First-principles data

With LAK + Landauer transport, we obtain for Ti on the Ni site at the Σ3 (111)[1-10] symmetric tilt grain boundary of CsCl-type NiAl (areal solute density 7.04 atoms/nm²) (remark: the same calculation in r2SCAN missed its lab check on pure metals' clean boundaries; the solute changed the boundary's structure; may not be converged) a RA_doped − RA_clean of 3.17 fΩ m², an area-specific resistance of 3.89 fΩ m², an average electron reflection coefficient of 80.7 % and a G/A (Landauer) of 0.2078 ×10¹⁵ S/m².

Calculations on the θ-CuAl2 (112)[1-10] symmetric tilt grain boundary with Ru replacing Cu (areal solute density 1.21 atoms/nm²) with LAK + Landauer transport (remark: the same calculation in r2SCAN missed its lab check on pure metals' clean boundaries; may include another fault beside the boundary; a lower structure may exist; may not be converged) yield a RA_doped − RA_clean of 0.142 fΩ m², an area-specific resistance of 0.755 fΩ m², an average electron reflection coefficient of 42.4 % and a G/A (Landauer) of 0.5614 ×10¹⁵ S/m².